First-principles data

NiCu8 (I4/mmm) by PET-OMat-S (machine-learned potential) => second-order elastic constant C44 83.47 GPa, Poisson's ratio from the Hill-averaged bulk and shear moduli 0.339, aggregate compressional wave velocity VP 4.984 km s⁻¹, vt (polycrystal) 2.460 km s⁻¹, Debye temperature (elastic) 362.8 K
In3PSb2 (P3m1) by PBEsol => second-order elastic constant C44 18.42 GPa, Poisson's ratio from the Hill-averaged bulk and shear moduli 0.296, empirical Vickers hardness estimate 3.418 GPa, aggregate compressional wave velocity VP 3.784 km s⁻¹, vt (polycrystal) 2.037 km s⁻¹, Debye temperature (elastic) 214.6 K
Hf2WGa3 (R-3m) by PET-OMAD-S (machine-learned potential) => second-order elastic constant C44 98.89 GPa, Poisson's ratio from the Hill-averaged bulk and shear moduli 0.265, aggregate compressional wave velocity VP 4.510 km s⁻¹, vt (polycrystal) 2.551 km s⁻¹, Debye temperature (elastic) 330.2 K
VW2TiSi8 (P4/mmm) by PET-OMat-S (machine-learned potential) => second-order elastic constant C44 168.6 GPa, Poisson's ratio from the Hill-averaged bulk and shear moduli 0.208, aggregate compressional wave velocity VP 7.056 km s⁻¹, vt (polycrystal) 4.287 km s⁻¹, Debye temperature (elastic) 590.7 K
WTi5C4Si2 (P3m1) by SevenNet-l3i5 (machine-learned potential) => second-order elastic constant C44 107.6 GPa, Poisson's ratio from the Hill-averaged bulk and shear moduli 0.296, aggregate compressional wave velocity VP 7.461 km s⁻¹, vt (polycrystal) 4.016 km s⁻¹, Debye temperature (elastic) 581.4 K
Pb3S2Se (P-3m1) by PET-OMAD-S (machine-learned potential) => second-order elastic constant C44 44.38 GPa, Poisson's ratio from the Hill-averaged bulk and shear moduli 0.297, aggregate compressional wave velocity VP 3.244 km s⁻¹, vt (polycrystal) 1.744 km s⁻¹, Debye temperature (elastic) 194.2 K
HgZn3S3Se (R3m) by PET-OMAD-S (machine-learned potential) => second-order elastic constant C44 22.95 GPa, Poisson's ratio from the Hill-averaged bulk and shear moduli 0.328, aggregate compressional wave velocity VP 4.282 km s⁻¹, vt (polycrystal) 2.164 km s⁻¹, Debye temperature (elastic) 260.2 K
TlGaF4 (P4/mmm) by PET-MAD-S 1.6 (machine-learned potential) => second-order elastic constant C44 6.18 GPa, Poisson's ratio from the Hill-averaged bulk and shear moduli 0.350
LiAg2NbS4 (P-42m) by PBEsol => second-order elastic constant C44 4.77 GPa, maximum phonon frequency at Γ (simulation cell) 439.3 1/cm, Poisson's ratio from the Hill-averaged bulk and shear moduli 0.279, aggregate compressional wave velocity VP 3.174 km s⁻¹, vt (polycrystal) 1.757 km s⁻¹, Debye temperature (elastic) 196.0 K
Ir2ZnSi (P4/mmm) by SevenNet-0 (machine-learned potential) => second-order elastic constant C44 54.64 GPa, Poisson's ratio from the Hill-averaged bulk and shear moduli 0.421, aggregate compressional wave velocity VP 5.001 km s⁻¹, vt (polycrystal) 1.845 km s⁻¹, Debye temperature (elastic) 257.5 K
KLuO2 (R3m) by PET-OMat-S (machine-learned potential) => second-order elastic constant C44 13.37 GPa, Poisson's ratio from the Hill-averaged bulk and shear moduli 0.295
Sr2MnSeO6 (I4/m) by PBEsol (remark: not the ground state) => second-order elastic constant C44 22.66 GPa, maximum atom-resolved spin moment 2.562 Bohr magnetons, Poisson's ratio from the Hill-averaged bulk and shear moduli 0.361, aggregate compressional wave velocity VP 6.382 km s⁻¹, vt (polycrystal) 2.976 km s⁻¹, Debye temperature (elastic) 440.0 K
Sc2HfN3 (P-3m1) by PET-OMat-S (machine-learned potential) => second-order elastic constant C44 159.6 GPa, Poisson's ratio from the Hill-averaged bulk and shear moduli 0.199, aggregate compressional wave velocity VP 7.609 km s⁻¹, vt (polycrystal) 4.665 km s⁻¹, Debye temperature (elastic) 678.1 K
Cu2SnCl6 (R3) by PET-OMAD-S+D3(BJ) (machine-learned potential) => second-order elastic constant C44 6.31 GPa, Poisson's ratio from the Hill-averaged bulk and shear moduli 0.291
Sr2MgLi (P4mm) by PET-OMAD-S (machine-learned potential) => second-order elastic constant C44 10.94 GPa, Poisson's ratio from the Hill-averaged bulk and shear moduli 0.220, aggregate compressional wave velocity VP 3.427 km s⁻¹, vt (polycrystal) 2.054 km s⁻¹, Debye temperature (elastic) 205.5 K
Ba4MnZn3Ge4 (I-42m) by PET-OMat-S (machine-learned potential) => second-order elastic constant C44 14.86 GPa, Poisson's ratio from the Hill-averaged bulk and shear moduli 0.255, aggregate compressional wave velocity VP 3.262 km s⁻¹, vt (polycrystal) 1.871 km s⁻¹, Debye temperature (elastic) 206.1 K
SnHfO3 (R3m) by PET-OMAD-S (machine-learned potential) => second-order elastic constant C44 47.82 GPa, Poisson's ratio from the Hill-averaged bulk and shear moduli 0.311, aggregate compressional wave velocity VP 4.975 km s⁻¹, vt (polycrystal) 2.606 km s⁻¹, Debye temperature (elastic) 359.5 K
CoNi2Pd (R-3m) by PET-OMat-S (machine-learned potential) => second-order elastic constant C44 68.55 GPa, Poisson's ratio from the Hill-averaged bulk and shear moduli 0.305, aggregate compressional wave velocity VP 5.554 km s⁻¹, vt (polycrystal) 2.941 km s⁻¹, Debye temperature (elastic) 426.4 K
anatase titanium dioxide by PBEsol => second-order elastic constant C44 46.99 GPa, Poisson's ratio from the Hill-averaged bulk and shear moduli 0.362, aggregate compressional wave velocity VP 8.299 km s⁻¹, vt (polycrystal) 3.855 km s⁻¹, Debye temperature (elastic) 575.5 K [experiment: TiO2 (phase not stated): transverse speed of sound = 5.13 km/s (298 K), Debye temperature = 782 K; TiO2 (rutile, P42/mnm): Poisson's ratio = 0.28, longitudinal speed of sound = 9.26 km/s (polycrystal, Hill average from single-crystal data)]
Co2TaSi2 (I4/mmm) by PET-OMat-S (machine-learned potential) => second-order elastic constant C44 90.16 GPa, Poisson's ratio from the Hill-averaged bulk and shear moduli 0.304, aggregate compressional wave velocity VP 5.977 km s⁻¹, vt (polycrystal) 3.173 km s⁻¹, Debye temperature (elastic) 451.7 K
Ba2RuCuN (P4/mmm) by MACE-MPA-0 (machine-learned potential) => second-order elastic constant C44 7.32 GPa, Poisson's ratio from the Hill-averaged bulk and shear moduli 0.321, aggregate compressional wave velocity VP 3.216 km s⁻¹, vt (polycrystal) 1.653 km s⁻¹, Debye temperature (elastic) 185.3 K
Ta4Ru3Al (P4/mmm) by PET-OMAD-S (machine-learned potential) => second-order elastic constant C44 92.89 GPa, Poisson's ratio from the Hill-averaged bulk and shear moduli 0.330, aggregate compressional wave velocity VP 4.819 km s⁻¹, vt (polycrystal) 2.430 km s⁻¹, Debye temperature (elastic) 323.5 K
WNb6Pd (I4/mmm) by PET-MAD-S 1.6 (machine-learned potential) => second-order elastic constant C44 44.48 GPa, Poisson's ratio from the Hill-averaged bulk and shear moduli 0.354, aggregate compressional wave velocity VP 4.616 km s⁻¹, vt (polycrystal) 2.192 km s⁻¹, Debye temperature (elastic) 283.2 K
Al2NP (R3m) by N12 => second-order elastic constant C44 58.81 GPa, Poisson's ratio from the Hill-averaged bulk and shear moduli 0.284, empirical Vickers hardness estimate 8.886 GPa, aggregate compressional wave velocity VP 8.252 km s⁻¹, vt (polycrystal) 4.530 km s⁻¹, Debye temperature (elastic) 619.1 K
AgNi2Co3 (P4/mmm) by MACE-MPA-0 (machine-learned potential) => second-order elastic constant C44 98.60 GPa, Poisson's ratio from the Hill-averaged bulk and shear moduli 0.298, aggregate compressional wave velocity VP 5.633 km s⁻¹, vt (polycrystal) 3.019 km s⁻¹, Debye temperature (elastic) 436.3 K
Ti4In2CO (P-3m1) by PET-OMat-S (machine-learned potential) => second-order elastic constant C44 75.30 GPa, Poisson's ratio from the Hill-averaged bulk and shear moduli 0.260, aggregate compressional wave velocity VP 5.786 km s⁻¹, vt (polycrystal) 3.296 km s⁻¹, Debye temperature (elastic) 442.3 K
Sc2CdGa3 (P3m1) by PET-OMat-S (machine-learned potential) => second-order elastic constant C44 56.34 GPa, Poisson's ratio from the Hill-averaged bulk and shear moduli 0.251, aggregate compressional wave velocity VP 4.747 km s⁻¹, vt (polycrystal) 2.736 km s⁻¹, Debye temperature (elastic) 337.6 K
Zr3PdZn2 (P4/mmm) by MACE-MPA-0 (machine-learned potential) => second-order elastic constant C44 56.60 GPa, Poisson's ratio from the Hill-averaged bulk and shear moduli 0.347
Cd2Zn2SeTe3 (R3m) by Stillinger-Weber (force field) => second-order elastic constant C44 19.46 GPa, Poisson's ratio from the Hill-averaged bulk and shear moduli 0.306, aggregate compressional wave velocity VP 3.715 km s⁻¹, vt (polycrystal) 1.965 km s⁻¹, Debye temperature (elastic) 211.6 K
RbCsHgTe (F-43m) by AM05 => second-order elastic constant C44 11.35 GPa, Poisson's ratio from the Hill-averaged bulk and shear moduli 0.286, aggregate compressional wave velocity VP 2.119 km s⁻¹, vt (polycrystal) 1.161 km s⁻¹, Debye temperature (elastic) 112.0 K
Rh2PdSn (I4/mmm) by PET-MAD-S 1.6 (machine-learned potential) => second-order elastic constant C44 102.7 GPa, Poisson's ratio from the Hill-averaged bulk and shear moduli 0.353, aggregate compressional wave velocity VP 4.632 km s⁻¹, vt (polycrystal) 2.206 km s⁻¹, Debye temperature (elastic) 296.9 K
In2GaAl2P5 (R3m) by GFN1-xTB (tight binding) => second-order elastic constant C44 27.52 GPa, Poisson's ratio from the Hill-averaged bulk and shear moduli 0.304, empirical Vickers hardness estimate 4.754 GPa, aggregate compressional wave velocity VP 5.576 km s⁻¹, vt (polycrystal) 2.959 km s⁻¹, Debye temperature (elastic) 343.9 K